Calculated properties

We ran harmonic transition-state theory on rev-vdW-DF2 on the Al(CH₃)₃* → Al(CH₃)₂* + CH₃* step on acac-precovered Rh(211) (1.7 acac nm⁻²) (1.78 nm² cell, acac: acetylacetonate) (remark: this method missed its lab check on clean surfaces' barriers; any barrier to entering the layer is left out; only an estimate, as no saddle converged; may be too fast, as any rise to the separated fragments isn't counted) and found that its log10 of the reaction probability per collision from the gas (300 °C, if the layer doesn't block it) is 0.0.
When a pair made of substitutional Ga on the Mg site and an O monovacancy (GaMg–VO) in MgO (lowest-energy configuration for each charge state) is calculated with HSE06 (remark: not checked against measurements), the relaxation volume (charge +1, Fermi level at the valence band top) is 1.2 Å³, the relaxation volume (charge +1, Fermi level at the conduction band bottom) is 11.5 Å³, the slope of the formation energy with tensile biaxial strain in the (001) plane (charge +1, Fermi level at the valence band top, minimum over orientations) is -55 meV/%, the slope of the formation energy with tensile biaxial strain in the (001) plane (charge +1, Fermi level at the valence band top, maximum over orientations) is 2 meV/%, the slope of the formation energy with tensile strain under uniaxial stress along [110] (charge +1, Fermi level at the valence band top, minimum over orientations) is -26 meV/% and the slope of the formation energy with tensile strain under uniaxial stress along [110] (charge +1, Fermi level at the valence band top, maximum over orientations) is 1 meV/%.